hydroxylated α-cristobalite SiO₂(101) (4.9 OH/nm², single silanols), etch step (*O)3Sn(OH) + HF(g) + H2O(g) → (*O)3SnF + H2O(g) + H2O(g) (HF replacing OH, with H2O as the proton's relay; Sn in place of the reacting Si atom), 1.63 nm² cell by r2SCAN+rVV10 → vacuum-aligned HOMO level of the starting slab -8.28 eV, energy of the lowest unoccupied state of the initial slab, referenced to vacuum -3.25 eV, top of the slab's occupied states relative to vacuum at the end of the step, with any evolved gas removed -8.27 eV, bottom of the slab's unoccupied states relative to vacuum at the end of the step, with any evolved gas removed -3.31 eV
H/Si(110) at a coverage of one H on every top-layer Si atom, etch step (*Si)(*SiH)2SiF + HCl(g) → (*SiH)2SiClF + *SiH (HCl breaking the Si-Si back bond), 1.25 nm² cell by r2SCAN+rVV10 (remark: its k-points omit Γ, so the gap may be too wide) → vacuum-aligned HOMO level of the starting slab -5.45 eV, energy of the lowest unoccupied state of the initial slab, referenced to vacuum -3.37 eV